DFT results

Calculations on TiW2TaCo8 intermetallic in P3m1 with MACE-MPA-0 (machine-learned potential) yield an isotropic shear modulus μ (Hill approximation) of 79.87 GPa, an isotropic Young's modulus in the Voigt–Reuss–Hill (VRH) scheme of 212.7 GPa, an elastic stiffness coefficient c11 of 341.8 GPa, an elastic stiffness coefficient c12 of 157.0 GPa, an elastic stiffness coefficient c13 of 147.0 GPa and an elastic stiffness coefficient c33 of 311.4 GPa.
With SevenNet-0 (machine-learned potential), we obtain for LaMg5Ga2 intermetallic in Immm an isotropic shear modulus μ (Hill approximation) of 15.79 GPa, an isotropic Young's modulus in the Voigt–Reuss–Hill (VRH) scheme of 41.89 GPa, a Poisson's ratio from the Hill-averaged bulk and shear moduli of 0.327, a speed of sound (longitudinal, polycrystalline) of 4.151 km s⁻¹, a polycrystalline transverse sound velocity of 2.107 km s⁻¹ and a θD^el of 246.0 K.